Computed values

Calculations on the reaction OH* + phenol → OPh* + H2O on amorphous SiO2 with 4.1 OH per nm² (1.45 nm² cell) with r2SCAN+rVV10 (remark: this method missed its lab check on barriers; one patch of a glass that a learned potential made; the adsorbed and transition states count from slightly different forms of the surface; the slab has a lower form) yield an activation barrier (from the adsorbed state) of 1.52 eV. With HSE06-D3(BJ)//r2SCAN+rVV10 with a CCSD(T) cluster correction, we obtain for the reaction B(CH3)3(g) → B(CH3)2* + CH3* (dissociative adsorption) at two bonded surface atoms (bare Si and bare Si) on Si(110) surface with all other surface sites capped by H (1.25 nm² cell) (remark: r2SCAN+rVV10 missed its lab check on barriers) an activation barrier (from the adsorbed state) of 0.31 eV, a transition-state energy (relative to the separated reactants) of -0.06 eV, a reverse barrier of 1.96 eV and an overall barrier (largest rise from any state to a later one) of 0.31 eV.